DFT results

r²SCAN+rVV10 gives the reaction [C5H7O2]* + Hf(MeCp)2Me2 → Me* + [C5H7O2]Hf(MeCp)2Me* (Hf(MeCp)2Me2 = dimethylbis(methylcyclopentadienyl)hafnium) at a full inhibitor layer of acetylacetone (enol) (bound by Hacac → C5H7O2* + ½ H2; 2.7 per nm²) on bare W(110) (1.48 nm² cell) (remark: an unconfirmed saddle) a q_Bader of the reacting W atom at the transition state of 0.17 e, a q_Bader of the reacting O atom at the transition state of -1.25 e, a q_Bader of the reacting Hf atom at the transition state of 2.20 e and a q_Bader of the reacting C atom at the transition state of -0.49 e.
r²SCAN+rVV10 gives the reaction MoO2Cl2 → MoO2Cl* + Cl* at a full inhibitor layer of (dimethylamino)trimethylsilane (bound by SiMe3(NMe2) → SiC5H14N* + ½ H2; 2.0 per nm²), less one molecule per cell, on bare (001) surface of tetragonal β-Mo₂N-type W₂N (surface cell area 1.46 nm²) (remark: its electronic state is in doubt; the slab has a lower form) a q_Bader of the reacting W atom at the transition state of 0.92 e, a q_Bader of the reacting Mo atom at the transition state of 1.59 e and a q_Bader of the reacting Cl atom at the transition state of -0.63 e.
r²SCAN+rVV10 gives the reaction O-H* + WF6 → O-WF5* + HF at a full inhibitor layer of (dimethylamino)trimethylsilane (bound by SiMe3(NMe2) + H* → SiC3H9* + C2H7N; 2.7 per nm²), less one molecule per cell, on amorphous Al₂O₃ with 7.2 OH/nm² (surface cell area 1.11 nm²) (remark: one patch of a glass that a learned potential made; the slab has a lower form) a q_Bader of the reacting W atom at the transition state of 3.41 e.